Relaxed structures from a DFT study of a free-standing (-111) film of 2 cation layers cut from monoclinic (P21/c) HfO2; with 4 × (O replaced by 2 F) on each face per 44 Å² cell

They can include metastable forms, forms that only their symmetry keeps from distorting, and reference structures, such as a clean host or a free molecule. Many lattices were held, and may come from another functional. Learned potentials proposed many of the starting structures, and made any amorphous part.

A film (16 F, 8 Hf and 8 O atoms), relaxed in r2SCAN+rVV10:
32
Lattice="6.6928 0 0 3.2212 6.5086 0 0 0 21.9" pbc="T T F"
F 3.564 4.109 6.986
F 1.385 1.972 7.061
F 3.964 1.117 7.751
F 5.479 5.671 8.041
F 8.157 4.476 8.207
Hf 1.95 1.089 8.593
O 6.758 0.134 8.711
Hf 3.591 4.601 8.807
O 5.361 3.382 8.883
Hf 5.321 1.451 9.318
F 3.157 2.551 9.452
Hf 6.902 4.373 9.782
F 7.057 6.501 9.839
O 7.354 2.234 9.922
F 5.053 5.302 10.411
O 8.911 4.679 10.504
O 5.237 1.632 11.303
F 2.485 1.356 11.53
O 6.767 4.069 11.841
Hf 7.158 1.86 12.023
O 3.628 6.376 12.083
F 4.137 3.71 12.277
Hf 8.833 5.024 12.469
Hf 5.362 5.355 12.954
O 7.346 6.249 12.987
Hf 3.891 1.746 13.116
F 1.941 3.046 13.169
F 5.942 1.894 13.655
F 2.052 0.723 13.831
F 3.406 5.094 14.082
F 5.883 4.435 14.503
F 3.826 2.286 14.914

A film (16 F, 8 Hf and 8 O atoms), relaxed in r2SCAN+rVV10:
32
Lattice="6.6928 0 0 3.2212 6.5086 0 0 0 21.9" pbc="T T F"
F 3.587 4.174 7.008
F 1.464 1.979 7.261
F 3.987 1.156 7.841
F 5.526 5.668 8.098
F 8.175 4.495 8.239
O 0.113 0.132 8.818
Hf 2.011 1.056 8.782
Hf 3.605 4.595 8.842
O 5.382 3.374 8.895
Hf 5.362 1.455 9.383
F 3.194 2.577 9.591
Hf 6.902 4.382 9.787
F 7.084 6.495 9.869
O 7.369 2.276 10.009
F 5.042 5.286 10.427
O 8.899 4.719 10.547
O 5.231 1.628 11.353
F 2.396 1.062 11.472
O 6.762 4.071 11.891
F 3.576 6.36 12.031
Hf 7.229 1.965 12.112
F 4.244 3.77 12.309
Hf 8.768 4.892 12.517
O 2.056 2.973 13.005
Hf 3.832 1.753 13.058
Hf 5.427 5.291 13.119
O 7.325 6.215 13.082
F 5.956 1.853 13.661
F 1.911 0.679 13.801
F 3.451 5.191 14.059
F 5.974 4.369 14.641
F 3.851 2.172 14.892
